Computed values

ZnPt2Pd8 (space group #12) | r²SCAN | volume: 15 Å³ per atom
BaAl4 (space group I4/mmm) | r²SCAN | colour CIELAB (L*): 83 | colour CIELAB (a*): 0.00 | colour CIELAB (b*): -3 | colour CIELAB (C*): 3
T-lanthanum copper oxide (space group #139) | r²SCAN | bulk over shear modulus: 2.37 | longitudinal sound speed: 5.94 km/s | transverse sound speed: 3.09 km/s | mean sound speed: 3.45 km/s | Debye temperature: 432 K | minimum lattice thermal conductivity: 1.2 W/(m K); vs measured: La2CuO4 (Cmce): Debye temperature 460 K (calorimetric, nominal oxygen content, low-temperature specific heat); La2CuO4 (orthorhombic, Cmce): longitudinal speed of sound 5.05 km/s (single crystal, average derived from single-crystal elastic constants, resonant ultrasound), transverse speed of sound 3.25 km/s (single crystal, average derived from single-crystal elastic constants, resonant ultrasound)
Na2Ru(NO)(NO2)4(OH)·2H2O (space group #12) | r²SCAN | density: 2.37 g/cm³
Cu2EuGe2 (space group #139) | r²SCAN | mean Bader charge (Eu): 1.37 e | mean Bader charge (Cu): -0.14 e | mean Bader charge (Ge): -0.55 e
NpPaLi2O6 (space group #148) | r²SCAN | magnetisation: 0.18 T
FeNiKF6 (space group #149) | r2SCAN+U shifted to the HSE06 gap | refractive index at 589 nm (across c): 1.48 | refractive index at 589 nm (along c): 1.45
Sr3Tl5 (space group Cmcm) | r²SCAN | formation energy: -0.4 eV per atom
SnCu2Ba2 (space group #15) | r²SCAN | colour CIELAB (L*): 76 | colour CIELAB (a*): 3 | colour CIELAB (b*): 8 | colour CIELAB (C*): 9
V4MgO8 (space group #5) | r2SCAN+U | elastic constant (C44): 70.8 GPa | elastic constant (C55): 63.5 GPa | elastic constant (C66): 87.6 GPa | elastic constant (C15): -7.3 GPa | elastic constant (C25): -3.4 GPa | elastic constant (C35): -10.5 GPa
LuIrSi (space group Pnma) | r²SCAN | states at Fermi level with spin-orbit coupling: 0.29 per eV per atom | cohesive energy with spin-orbit coupling: 6.26 eV/atom
Ga2Ni5La (space group #71) | r²SCAN | states at the Fermi level per eV per atom of its element (La 5d): 0.61 | states at the Fermi level per eV per atom of its element (La 4f): 0.061 | states at the Fermi level per eV per atom of its element (Ni 3d): 0.45 | states at the Fermi level per eV per atom of its element (Ga 4s): 0.053 | states at the Fermi level per eV per atom of its element (Ga 4p): 0.40
AlZn3Ag (space group #8) | r²SCAN | wavelength (dip in reflectance): 410 nm | reflectance (dip in reflectance): 74 %
AuAg4Pd3 (space group #71) | r²SCAN | volume: 16 Å³ per atom
Pd3Co (space group #123) | r²SCAN | nearest neighbours (Co–Pd): 2.61 Å | nearest neighbours (Pd–Pd): 2.71 Å
Zn3IrZr6 (space group #11) | r²SCAN | volume: 19 Å³ per atom
Sc2ZrIr2 (space group P-3m1) | r²SCAN | quadrupole coupling size (Zr): 40.3 MHz | highest NQR line (Zr): 12.1 MHz
Ti2O2(PO4) (space group C2/m) | r2SCAN+U shifted to the HSE06 gap | refractive index at 589 nm (along b): 1.60 | refractive index at 589 nm (nearly perpendicular to the bc plane): 1.82 | refractive index at 589 nm (at 9° from c): 2.98
Ca2Ta2O7 (space group Cmcm) | r²SCAN | nearest neighbours (Ta–O): 1.88 Å | nearest neighbours (Ca–O): 2.40 Å
GaRe4Ti5 (space group #123) | r²SCAN | mean interband ε2 from 800 to 2500 nm: 33
ordered SrZnGe0.5Si0.5 (space group #187) | r²SCAN | absorption of a small sphere in water (400 to 700 nm): 16 μm²/μm³ | absorption of a small sphere in water (700 to 1350 nm): 2.6 μm²/μm³
LaInP2O8 (space group #147) | HSE | calculated band gap: 6.3 eV
Fr2SeO3 (space group P-3m1) | r2SCAN+rVV10 | hole mass (in the ab plane): 3.9 m_e | hole mass (along c): 1.7 m_e
Sc5O (space group C2/c) | r²SCAN | log moment slope with log volume: 0.22 | hydrostatic bulk modulus: 75.3 GPa